SrCu3SO3 in Pm | r²SCAN+D3(BJ)-ATM | formation energy per atom -1.05 eV atom⁻¹
Ag3TaSe2Te2 in No. 35 | HSE06 | calculated Eg (direct) 2.533 eV | directional harmonic mean hole mass ⟨1/mh*⟩⁻¹ 0.505 m_0
TiMo2Mn in No. 216 | HSE06 | V/N 14.1 Å³/atom
PdAl2Se4 in No. 111 | r²SCAN | formation energy per atom -0.67 eV atom⁻¹
Zr2RuZn2 in No. 139 | HSE06 | density of states N(E) averaged over approximately EF ± 0.2 eV 0.579 states/eV per atom
InAl3Sb4 in I-42m | M08-HX | calculated energy band gap 3.39 eV
CdSnTe2 in No. 166 | r²SCAN | crystal density 6.697 g/cc | average nearest-neighbor distance 3.088 Å | lattice parameter along the a axis 4.420 Å | c-axis length 21.38 Å | average of the 6 shortest interatomic distances from the Cd site 3.063 Å
SnMn2S6 in No. 164, at the lattice parameters of TiMn2S6 | r²SCAN+rVV10 | largest single-site spin moment (m_max) 3.128 μ_B
TiGeO4 in No. 88 | HSE06 | calculated energy band gap 4.31 eV
Sc2SeS in No. 166 | PET-OMat-S (machine-learned potential) | shear modulus (VRH average) 42.94 GPa | Hill Young's modulus EH 110.5 GPa | second-order elastic constant C11 137.5 GPa | second-order elastic constant C12 56.71 GPa | second-order elastic constant C13 63.80 GPa | second-order elastic constant C33 135.6 GPa
ZrV2TaN4 in No. 10 | HSE06 | density of states N(E) averaged over approximately EF ± 0.2 eV 0.182 states/eV per atom | spin polarisation of the electronic states near the Fermi level -31.85 % | largest single-site spin moment (m_max) 2.014 μ_B
K2PtSe2 in Immm, +1.5% shear strain between [100] and [010] | TPSS | calculated Eg (direct) 1.640 eV
VNb in No. 227 | RPA@r²SCAN (remark: doubtful: it includes the strain energy of another functional's geometry) | formation energy per atom 0.06 eV atom⁻¹
KTl2Br3 in No. 71 | vdW-DF3-opt1 | V/N 35.0 Å³/atom
GaAl3SbAs3 in R3m, -1.2% uniaxial strain along [1-100] | GFN1-xTB (tight binding) | strain energy -0.473 meV atom⁻¹ | σ (uniaxial, tension positive) -0.514 GPa
RuSn2 in No. 140, +2% biaxial (110) strain at constant perpendicular cell length | BEEF-vdW | density of states N(E) averaged over approximately EF ± 0.2 eV 0.730 states/eV per atom | strain energy 11.85 meV atom⁻¹ | mean in-plane stress (negative in compression) 4.482 GPa